Computed values

crystal & symmetry & theory & computed bandgap energy [eV] \\
\hline
Mo2W2Na3O12 & P4/mmm & r²SCAN & 0.0 \\